First-principles data

When orthorhombic InYN$_2$ [Cmmm] is calculated with DFT (PBE) (remark: doubtful: it includes the strain energy of another functional's geometry), the ΔE$_f$ is -0.69 eV/atom.